Formula	Space group	Case	Method	Maximum long-time d-shell magnetic moment in the paramagnetic phase [μB]	Instantaneous d-shell moment (maximum over sites) [μB]
Cr1 N4 Ti3	Pmmm	neutral Ti vacancy (site 1 of 2), 32-atom supercell	PBEsol+DMFT	2.134	2.594